Simulation summary

Calculations on the vapor-phase conversion of Al(CH₃)₃ and AlH₃ into AlH(CH₃)₂ and AlH₂(CH₃) by exchange of ligands with ωB97X-D3(BJ) yield a S(products) − S(reactants) at 298 K and 1 bar of 27.1 J/(mol K) and a change in zero-point energy on reaction of 1.7 kJ mol⁻¹.

Calculations on the gas-phase ligand exchange MoF6 + SiCl4 → MoClF5 + SiCl3F with ωB97X-D3(BJ) yield a S(products) − S(reactants) at 298 K and 1 bar of 25.4 J/(mol K) and a change in zero-point energy on reaction of 0.3 kJ mol⁻¹.